Calculated properties

amorphous indium-zinc oxide (1:2 In:Zn), O atom (neighbours Zn at 1.97 Å (which has 4 O), Zn at 2.02 Å (4 O), Zn at 2.12 Å (5 O), In at 2.44 Å (6 O)), quenched structure 3, no defects, broadening of 1 eV, energy axis shifted so the ZnO peak matches experiment / r²SCAN with half a core hole (remark: such values missed their lab check; a learned potential made the glass) / O K-edge absorption onset at a cross section of 0.25 Mb 531.10 eV / normalized first moment of the O K-edge XAS spectrum over 528–548 eV 538.27 eV / O K-edge XAS peak position (1st of 4 peaks) 533.3 eV / energy of the 2nd of 4 peaks in the O K-edge XANES 534.8 eV / O K-edge XANES peak position (peak 3 of 4) 538.4 eV / oxygen K-edge absorption peak energy (4th of 4 peaks) 546.9 eV
amorphous indium-gallium oxide (1:5 In:Ga), O atom (of a hydroxyl; neighbours Ga at 1.89 Å (which has 4 O), Ga at 2.03 Å (6 O); H at 0.974 Å; 0.97 Å from the defect) at interstitial H (charge +1; as a hydroxyl; nearest metals Ga at 2.3 Å, Ga at 2.5 Å, Ga at 2.5 Å, Ga at 2.7 Å and Ga at 3.2 Å), 1 eV broadening applied, energy calibrant: measured ZnO peak / r²SCAN with a full core hole (remark: such values missed their lab check; a learned potential made the glass) / O K-edge absorption onset at a cross section of 0.25 Mb 534.21 eV / normalized first moment of the O K-edge XAS spectrum over 528–548 eV 539.56 eV / O K-edge XAS peak position (1st of 3 peaks) 536.0 eV / energy of the 2nd of 3 peaks in the O K-edge XANES 540.5 eV / O K-edge XANES peak position (peak 3 of 3) 543.7 eV
amorphous In-Zn oxide (In:Zn = 2:1), O atom (neighbours In at 2.06 Å (which has 6 O), In at 2.10 Å (5 O), In at 2.15 Å (6 O)), defect-free, quenched sample 1, 1 eV broadening, energy scale calibrated to ZnO's measured peak / r²SCAN with a full core hole (remark: such values missed their lab check; a learned potential made the glass) / O K-edge absorption onset at a cross section of 0.25 Mb 531.05 eV / normalized first moment of the O K-edge XAS spectrum over 528–548 eV 538.24 eV / O K-edge XAS peak position (1st of 3 peaks) 532.8 eV / energy of the 2nd of 3 peaks in the O K-edge XANES 536.3 eV / O K-edge XANES peak position (peak 3 of 3) 539.2 eV
amorphous In-Ga-Zn oxide (In:Ga:Zn = 1:4:1), O atom (neighbours Ga at 1.89 Å (which has 4 O), Ga at 1.94 Å (4 O), Ga at 2.00 Å (6 O), Zn at 2.26 Å (5 O)), defect-free, quenched sample 8, 1 eV broadening, energy scale calibrated to ZnO's measured peak / LAK with a full core hole on r²SCAN geometries (remark: such values missed their lab check; a learned potential made the glass) / O K-edge absorption onset at a cross section of 0.25 Mb 532.85 eV / normalized first moment of the O K-edge XAS spectrum over 528–548 eV 538.85 eV / O K-edge XAS peak position (1st of 2 peaks) 534.4 eV / energy of the 2nd of 2 peaks in the O K-edge XANES 539.8 eV
non-crystalline In–Ga–Zn oxide with [In]:[Ga]:[Zn] = 2:1:2, O atom (neighbours Zn at 2.00 Å (which has 4 O), Zn at 2.08 Å (6 O), In at 2.11 Å (5 O), In at 2.16 Å (5 O); 2.46 Å from the defect) at an O vacancy (charge +2; the missing O was bonded to 2 In and 1 Zn; nearest metals In at 2.3 Å, Zn at 2.6 Å, Zn at 2.8 Å, In at 2.9 Å and Zn at 3.2 Å), 1 eV broadening applied, energy calibrant: measured ZnO peak / r²SCAN with a full core hole (remark: such values missed their lab check; a learned potential made the glass) / O K-edge absorption onset at a cross section of 0.25 Mb 531.50 eV / normalized first moment of the O K-edge XAS spectrum over 528–548 eV 538.39 eV / O K-edge XAS peak position (1st of 2 peaks) 535.9 eV / energy of the 2nd of 2 peaks in the O K-edge XANES 539.7 eV
amorphous InGaZnO$_{4}$ generated with a cooling rate of 3 K/ps, O atom (neighbours Zn at 2.00 Å (which has 5 O), Zn at 2.02 Å (5 O), Zn at 2.05 Å (4 O), In at 2.18 Å (5 O)), quenched structure 5, no defects, broadening of 1 eV, energy axis shifted so the ZnO peak matches experiment / r²SCAN with half a core hole (remark: such values missed their lab check; a learned potential made the glass) / O K-edge absorption onset at a cross section of 0.25 Mb 531.47 eV / normalized first moment of the O K-edge XAS spectrum over 528–548 eV 538.75 eV / O K-edge XAS peak position (1st of 3 peaks) 533.8 eV / energy of the 2nd of 3 peaks in the O K-edge XANES 538.2 eV / O K-edge XANES peak position (peak 3 of 3) 547.0 eV
amorphous indium-gallium oxide (2:1 In:Ga), O atom (neighbours Ga at 1.87 Å (which has 5 O), In at 2.17 Å (6 O), In at 2.28 Å (6 O), In at 2.41 Å (6 O)), quenched structure 8, no defects, broadening of 1 eV, energy axis shifted so the ZnO peak matches experiment / r²SCAN with a full core hole (remark: such values missed their lab check; a learned potential made the glass) / O K-edge absorption onset at a cross section of 0.25 Mb 532.26 eV / normalized first moment of the O K-edge XAS spectrum over 528–548 eV 538.29 eV / O K-edge XAS peak position (1st of 2 peaks) 534.3 eV / energy of the 2nd of 2 peaks in the O K-edge XANES 539.7 eV
non-crystalline In–Ga–Zn oxide with [In]:[Ga]:[Zn] = 3:2:1, O atom (neighbours Ga at 1.89 Å (which has 3 O), Zn at 1.93 Å (4 O), In at 2.11 Å (5 O); 3.18 Å from the defect) at an O vacancy (charge 0; the missing O was bonded to 2 In, 1 Ga and 1 Zn; nearest metals Zn at 1.7 Å, Ga at 1.7 Å, In at 2.6 Å, In at 3.0 Å and In at 3.7 Å), 1 eV broadening applied, energy calibrant: measured ZnO peak / r²SCAN with a full core hole (remark: such values missed their lab check; a learned potential made the glass) / O K-edge absorption onset at a cross section of 0.25 Mb 531.05 eV / normalized first moment of the O K-edge XAS spectrum over 528–548 eV 538.62 eV / O K-edge XAS peak position (1st of 5 peaks) 533.1 eV / energy of the 2nd of 5 peaks in the O K-edge XANES 535.3 eV / O K-edge XANES peak position (peak 3 of 5) 537.6 eV / oxygen K-edge absorption peak energy (4th of 5 peaks) 539.1 eV
amorphous gallium-zinc oxide (1:2 Ga:Zn), O atom (neighbours Zn at 1.95 Å (which has 4 O), Zn at 1.98 Å (3 O), Ga at 2.00 Å (4 O), Zn at 2.10 Å (4 O); 2.28 Å from the defect) at an O vacancy (charge 0; the missing O was bonded to 2 Ga and 2 Zn; nearest metals Ga at 1.5 Å, Zn at 1.5 Å, Ga at 1.9 Å, Zn at 2.9 Å and Ga at 3.5 Å), 1 eV broadening applied, energy calibrant: measured ZnO peak / r²SCAN with half a core hole (remark: such values missed their lab check; a learned potential made the glass) / O K-edge absorption onset at a cross section of 0.25 Mb 530.99 eV / normalized first moment of the O K-edge XAS spectrum over 528–548 eV 538.78 eV / O K-edge XAS peak position (1st of 2 peaks) 536.7 eV / energy of the 2nd of 2 peaks in the O K-edge XANES 542.6 eV
non-crystalline In–Ga–Zn oxide with [In]:[Ga]:[Zn] = 1:1:4, O atom (neighbours Zn at 1.95 Å (which has 4 O), Zn at 1.98 Å (4 O), Zn at 1.98 Å (4 O), Zn at 1.99 Å (4 O)), defect-free cell from quench 2, reconstructed into a lower-energy geometry, 1 eV spectral smearing, energy scale anchored to the experimental peak of ZnO / r²SCAN with half a core hole (remark: such values missed their lab check; a learned potential made the glass) / O K-edge absorption onset at a cross section of 0.25 Mb 532.03 eV / normalized first moment of the O K-edge XAS spectrum over 528–548 eV 538.91 eV / O K-edge XAS peak position (1st of 3 peaks) 535.3 eV / energy of the 2nd of 3 peaks in the O K-edge XANES 537.0 eV / O K-edge XANES peak position (peak 3 of 3) 544.8 eV
amorphous indium-zinc oxide (1:3 In:Zn), O atom (neighbours Zn at 1.93 Å (which has 4 O), Zn at 1.93 Å (4 O), In at 2.02 Å (4 O)), quenched structure 6, no defects, broadening of 1 eV, energy axis shifted so the ZnO peak matches experiment / r²SCAN with a full core hole (remark: such values missed their lab check; a learned potential made the glass) / O K-edge absorption onset at a cross section of 0.25 Mb 531.35 eV / normalized first moment of the O K-edge XAS spectrum over 528–548 eV 538.60 eV / O K-edge XAS peak position (1st of 2 peaks) 536.1 eV / energy of the 2nd of 2 peaks in the O K-edge XANES 543.3 eV
amorphous In-Ga-Zn oxide (In:Ga:Zn = 2:1:1), O atom (neighbours Ga at 1.86 Å (which has 4 O), Zn at 1.92 Å (4 O), In at 2.14 Å (6 O)), defect-free, quenched sample 6, 1 eV broadening, energy scale calibrated to ZnO's measured peak / r²SCAN with a full core hole (remark: such values missed their lab check; a learned potential made the glass) / O K-edge absorption onset at a cross section of 0.25 Mb 531.94 eV / normalized first moment of the O K-edge XAS spectrum over 528–548 eV 538.46 eV / O K-edge XAS peak position (1st of 3 peaks) 533.5 eV / energy of the 2nd of 3 peaks in the O K-edge XANES 535.8 eV / O K-edge XANES peak position (peak 3 of 3) 537.6 eV
amorphous indium-zinc oxide (1:5 In:Zn), O atom (of those within 4 Å) whose 1s level changes most at an O vacancy (charge 0) / r²SCAN with half a core hole (remark: such values missed their lab check; a learned potential made the glass; some sites may ionize in a larger cell; some sites include a lasting rearrangement of the glass) / mean of 24 site-resolved O K-edge NEXAFS onsets (threshold of 0.25 Mb, spectra broadened by 1 eV and calibrated to the experimental peak of ZnO) 531.27 eV / onset energy E$_{onset}$ of the O K absorption edge at 0.25 Mb (smallest of 24 site values, 1 eV broadening, calibrated against the measured ZnO peak) 530.08 eV / onset energy E$_{onset}$ of the O K absorption edge at 0.25 Mb (largest of 24 site values, 1 eV broadening, calibrated against the measured ZnO peak) 531.89 eV / 1σ spread in the O K-edge onset energy across 24 sites 0.47 eV / ⟨E$_{onset}$⟩ of O K-edge XAS over the 9 sites bound to 1 In and 3 Zn (σ = 0.25 Mb, 1 eV smearing, energy scale set by the measured ZnO peak) 531.24 eV / mean O K-edge absorption onset over the 8 sites bonded to 4 Zn (cross-section threshold 0.25 Mb, 1 eV broadening, calibrated to the measured ZnO peak) 531.51 eV
amorphous In-Ga-Zn oxide (In:Ga:Zn = 2:1:3), O atom (neighbours Zn at 2.10 Å (which has 5 O), In at 2.20 Å (5 O), In at 2.27 Å (5 O), In at 2.33 Å (6 O); 2.66 Å from the defect) at an O vacancy (charge +2; the missing O was bonded to 2 In and 2 Zn; nearest metals Zn at 2.5 Å, Zn at 2.5 Å, In at 2.5 Å, In at 3.0 Å and Zn at 3.1 Å), 1 eV broadening, energy scale calibrated to ZnO's measured peak / r²SCAN with half a core hole (remark: such values missed their lab check; a learned potential made the glass) / O K-edge absorption onset at a cross section of 0.25 Mb 530.97 eV / normalized first moment of the O K-edge XAS spectrum over 528–548 eV 537.89 eV / O K-edge XAS peak position (1st of 3 peaks) 533.0 eV / energy of the 2nd of 3 peaks in the O K-edge XANES 537.9 eV / O K-edge XANES peak position (peak 3 of 3) 546.4 eV
amorphous gallium-zinc oxide (5:1 Ga:Zn), O atom (neighbours Ga at 1.83 Å (which has 4 O), Ga at 1.87 Å (4 O), Ga at 1.89 Å (5 O)), quenched structure 8, no defects, broadening of 1 eV, energy axis shifted so the ZnO peak matches experiment / r²SCAN with a full core hole (remark: such values missed their lab check; a learned potential made the glass) / O K-edge absorption onset at a cross section of 0.25 Mb 533.51 eV / normalized first moment of the O K-edge XAS spectrum over 528–548 eV 538.86 eV / O K-edge XAS peak position (1st of 2 peaks) 535.7 eV / energy of the 2nd of 2 peaks in the O K-edge XANES 545.9 eV
amorphous indium-gallium oxide (3:1 In:Ga), O atom (neighbours Ga at 1.88 Å (which has 4 O), In at 2.17 Å (5 O), In at 2.19 Å (6 O), In at 2.29 Å (6 O)), quenched structure 5, no defects, broadening of 1 eV, energy axis shifted so the ZnO peak matches experiment / r²SCAN with a full core hole (remark: such values missed their lab check; a learned potential made the glass) / O K-edge absorption onset at a cross section of 0.25 Mb 532.45 eV / normalized first moment of the O K-edge XAS spectrum over 528–548 eV 538.42 eV / O K-edge XAS peak position (1st of 3 peaks) 534.4 eV / energy of the 2nd of 3 peaks in the O K-edge XANES 537.8 eV / O K-edge XANES peak position (peak 3 of 3) 540.5 eV